Computed values

Task: estimate the PET-OMat-S (machine-learned potential) result for tetragonal HfTiCN in P4/mmm, tetragonal (+2% biaxial strain in the (001) plane).
Answer: mean atomic volume 11.5 Å³/atom

Task: estimate the PBEsol+SOC result for Nb3AlC2 in P63/mmc.
Answer: calculated band gap 0.00 eV